- ordered HfTa<sub>0.5</sub>Nb<sub>1.5</sub>C<sub>2</sub> [C2]: DFT-PBEsol atomic volume 13.6 Å³/atom
- ordered Hg<sub>0.5</sub>Zn<sub>0.5</sub>S<sub>0.75</sub>Te<sub>0.25</sub> [P3m1]: MACE-MPA-0 (machine-learned potential) atomic volume 25.5 Å³/atom